{"formula": "ZrNb2C2", "sg": "Immm", "xc": "r2SCAN", "B0 [GPa]": 204}
{"formula": "CsY4Th3As6Te2", "sg": "R-3m", "xc": "r2SCAN", "magnetization M [Bohr magnetons per atom]": 0.00}
{"formula": "(NH4)3Ti4O6F7", "sg": "C2", "xc": "G₀W₀@r2SCAN", "calculated Eg (G0W0) [eV]": 4.53}
{"formula": "ReAg6Al2", "sg": "I4/mmm", "case": "(0 0 1) face", "xc": "PBEsol", "WF [eV]": 4.21}
{"formula": "Cs11TlBi4O12", "sg": "R3", "xc": "HSE06", "calculated smallest valence-to-conduction band separation at the same k-point [eV]": 3.59, "calculated Eg^SOC [eV]": 3.30, "density ρ [g/cm³]": 5.50, "ΔE vs. competing phases [meV per atom]": 3}
{"formula": "Ba2SrLa5Ir2Ga10", "sg": "R-3m", "xc": "r2SCAN+rVV10", "magnetization M [Bohr magnetons per atom]": 0.00}
{"formula": "Mn2Bi", "sg": "Cmcm", "xc": "r2SCAN", "calculated electronic band gap [eV]": 0.00}
{"formula": "La3MgAlS7", "sg": "P63", "xc": "HSE06", "calculated electronic band gap [eV]": 3.32}
{"formula": "Sr4CuO6", "sg": "C2/c", "xc": "r2SCAN", "largest atom-resolved magnetic moment [μ_B]": 0.39, "magnetization [T]": 0.00, "magnetic energy difference ΔE = E_other − EFM (lowest-energy other order) [meV per magnetic atom]": -2}
{"formula": "cesium lithium tungstate", "sg": "Cc", "xc": "r2SCAN", "shear modulus [GPa]": 11, "Young's modulus E [GPa]": 29}
{"formula": "AlSi23C23N", "sg": "P3m1", "xc": "r2SCAN", "calculated electronic band gap [eV]": 1.62}
{"formula": "Zn2BeS3", "sg": "Cmc21", "xc": "r2SCAN", "calculated electronic band gap [eV]": 3.43}
{"formula": "KBa7Sb3Te3", "sg": "R3", "case": "(02-21) face", "xc": "r2SCAN+rVV10", "surface energy [J/m^2]": 0.58}
{"formula": "Sr3NiCu2", "sg": "Cmcm", "xc": "PBEsol", "magnetization M [Bohr magnetons per atom]": 0.00}
{"formula": "ScInSnS3", "sg": "P21/m", "xc": "r2SCAN+rVV10", "volume [Å³/atom]": 24.2}
{"formula": "ordered Ga0.25Al0.75N", "sg": "Cm", "case": "(0 1 0) face", "xc": "r2SCAN+rVV10", "surface energy [J/m^2]": 2.57}